Q: What does r2SCAN give for phosphorus atom replacing aluminum at the Σ3 [1-10](111) symmetric tilt grain boundary in RhAl of CsCl type (on the Al site under the strongest compression, 1 solute/0.61 nm²) (remark: not checked against measurements)?
A: The segregation energy relative to a substitutional site in bulk RhAl (negative = favorable segregation) is -0.39 eV.